First-principles data

Na8TiSn3O12 (C2) was studied in WC (remark: doubtful: it includes the strain energy of another functional's geometry), where its excess enthalpy over a mechanical mixture of C2/c Na2TiO3 and C2/c Na2SnO3 equals 14.92 meV atom⁻¹.